Simulation summary

Formula  Symmetry  Case  Functional  Remark  net p-electron spin within the atom's projector augmented-wave sphere [electrons]
alpha-GaN  -  ($\mathrm{Sn_{Ga}}$–$\mathrm{H_{i}}$) defect complex, charge +1, spin 1/2, about Cs symmetry, nucleus: N with 3 Ga at 1.95 to 1.96 Å and 1 Sn at 2.07 Å, 2.07 Å from the atom with the most spin, mean of 2 alike  HSE06  this charge is never the stable one  0.066
rutile SnO2  P42/mnm  N on O's site next to Sb on Sn's site, charge +1, spin 1/2, about Cs symmetry, nucleus: O with 1 Sb at 2.00 Å and 2 Sn at 2.12 Å, 2.85 Å from the atom with the most spin, mean of 2 alike  HSE06  -  0.013
monoclinic HfO$_{2}$  P2$_{1}$/c  ($\mathrm{W_{Hf}}$–$\mathrm{Zr_{Hf}}$) defect complex, charge 0, spin 1, about C1 symmetry, nucleus: O with 1 Zr at 2.04 Å, 1 W at 2.05 Å and 1 Hf at 2.11 Å, 2.05 Å from the atom with the most spin  HSE06  -  0.023
monoclinic ZrO$_{2}$  -  $\mathrm{Ir_{Zr}}$, charge +2, spin 3/2, about C1 symmetry, nucleus: O with 1 Ir at 1.93 Å and 2 Zr at 2.14 Å, 1.93 Å from the atom with the most spin  HSE06  -  0.090
beta-Ga$_{2}$O$_{3}$  -  ($\mathrm{F_{O}}$–$\mathrm{Li_{Ga}}$) defect complex, charge +2, spin 3/2, on the Ga site with 4 O at a mean 1.84 Å and the O site with 4 Ga at a mean 2.01 Å, about Cs symmetry, nucleus: O with 1 Li at 1.88 Å and 2 Ga at 2.02 Å, with the most spin  HSE06  the ground state is unsure  0.727
corundum (Al$_{2}$O$_{3}$)  -  ($\mathrm{Hf_{Al}}$–$\mathrm{N_{O}}$) defect complex, charge +1, spin 1/2, about C1 symmetry, nucleus: O with 4 Al at 1.87 to 2.01 Å, 2.73 Å from the atom with the most spin  HSE06  -  0.015